Simulation summary

In1 K1 Te2 (101) surface (space group I4/mcm), film 11.3 angstroms in thickness / PBE / mean distance to the nearest neighbour 2.978 Å / distance between the film's outermost nuclei 9.832 Å / shortest distance between two atoms 2.652 Å
Pt2 Se3 Te3 Zr1 (space group Cm), freestanding sheet, N = 2 layers / r²SCAN+D3(BJ) (remark: doubtful) / ionization energy 4.54 eV